Computed values

Formula, Space group, System, Functional, Remark, Result
Nb, Im-3m, "exchange of a solute Ir atom with a neighboring Nb vacancy, jump distance 2.86 Å, fractional displacement (0.5, 0.5, 0.5)", LAK + a wind-force scattering model, the same calculation in r2SCAN missed its lab check; its sign is often wrong in transition metals, "electron-wind coefficient K, the wind's effective charge times the resistivity (negative if pushed along the electron flow) (current along the jump) 94 μΩ cm"
amorphous form of Ga₂O₃, -, "Ga atom (bonded to 5 O at 1.88 to 2.09 Å), defect-free, melt-quenched sample 3", LAK on r2SCAN geometries, "such values missed their lab check; a learned potential made the glass; the sign means little, as η is near 1", quadrupole coupling C_Q of ⁷¹Ga -16.4 MHz
aqueous half-reaction [Cu(CH4N2O)(H2O)5]²⁺ + e⁻ ⇌ [Cu(CH4N2O)(H2O)2]⁺ + 3 H2O, -, "ligand, in any protonation state: urea", PBE0-D3(BJ)/SMD//B3LYP-D4 with no outer waters and a literature proton hydration energy, the same calculation in ωB97M-V/SMD missed its lab check; the method's mean absolute error on like measurements is 0.38 V, standard reduction potential vs SHE 0.50 V
amorphous indium gallium zinc oxide with an atomic ratio of In:Ga:Zn = 2:1:2, -, "O atom (bonded to 1 Ga and 2 Zn; to 1 Ga and 3 Zn without the defect; 3.24 Å from the defect) at interstitial H (charge -1; as H on metal; nearest metals Zn at 1.6 Å, In at 2.1 Å, Zn at 2.5 Å, Ga at 2.5 Å and Zn at 3.2 Å)", r²SCAN, "not checked against measurements; a learned potential made the glass; usually not the lowest form at this charge; includes a lasting rearrangement of the glass; without the cell's charged background, about 0.2 eV higher per unit of positive charge; with the core hole its sign may differ", initial-state O 1s binding-energy shift (relative to its element's mean in the defect-free film) -0.82 eV; initial-state O 1s binding-energy shift (relative to the same atom without the defect) -0.38 eV
amorphous In-Ga-Zn oxide (In:Ga:Zn = 1:3:6), -, "O atom (of a hydroxyl; neighbours Ga at 1.86 Å (which has 4 O), Zn at 1.91 Å (4 O); H at 1.005 Å; 1.0 Å from the defect) at interstitial H (charge +1; as a hydroxyl; nearest metals Zn at 2.4 Å, Ga at 2.5 Å, Zn at 2.6 Å, Zn at 2.8 Å and Zn at 2.9 Å), 1 eV broadening, energy scale calibrated to ZnO's measured peak", LAK with a full core hole on r2SCAN geometries, such values missed their lab check; a learned potential made the glass, onset of the O K-edge absorption (where the cross-section reaches 0.25 Mb) 533.92 eV; centroid of the O K-edge absorption (over 528 to 548 eV) 539.88 eV; peak energy of the O K-edge absorption (1st of 3 peaks) 535.7 eV; peak energy of the O K-edge absorption (2nd of 3 peaks) 539.4 eV; peak energy of the O K-edge absorption (3rd of 3 peaks) 546.7 eV
rutile GeO₂, -, "arsenic at the oxygen position, at the chemical-potential limit giving the lowest formation energy, Δμ(As) = -0.07 eV, Δμ(O) = -2.7 eV (elemental references)", r2SCAN with HSE06 band edges, an unsure finite-size correction; not checked against measurements, formation energy with Fermi level at valence band top (charge +5) -4.91 eV; formation energy with Fermi level at valence band top (charge +4) -2.29 eV; formation energy with Fermi level at valence band top (charge +3) -1.24 eV; formation energy with Fermi level in mid gap 4.39 eV
amorphous indium gallium zinc oxide with an atomic ratio of In:Ga:Zn = 5:1:6, -, "In atom (bonded to 6 O; 3.94 Å from the defect) at an O vacancy holding one H (charge +1; as H on metal; the missing O was bonded to 1 In, 1 Ga and 1 Zn; nearest metals Zn at 1.8 Å, Ga at 2.0 Å, In at 2.7 Å, Zn at 3.3 Å and Zn at 3.4 Å)", r²SCAN, "such values missed their lab check, which had only other elements; a learned potential made the glass", quadrupole coupling C_Q of ¹¹⁵In -122 MHz; field-gradient asymmetry η 0.42
dissociation of PtCl(CO) into Pt(CO) and Cl in the gas phase, -, -, r2SCAN-D4//ωB97X-D3(BJ), not checked against measurements, bond dissociation energy at 0 K 3.18 eV